When the ligand redistribution WO(CH₃)F₃(g) + Al(CH₃)₃(g) → WO(CH₃)₂F₂(g) + Al(CH₃)₂F(g) is calculated with ωB97X-D3(BJ), the r(W–F) of the reacting bond in the first reactant is 1.86 Å, the Mayer bond order of the first reactant's reacting tungsten–fluorine bond is 1.01, the Hirshfeld atomic charge on tungsten in reactant 1 is 0.92 e, the R_Al–C (reacting bond in reactant 2) is 1.96 Å, the Mayer bond order of the reacting Al-C bond in the second reactant is 1.05 and the charge on the aluminum centre in the second reactant by Hirshfeld partitioning is 0.59 e.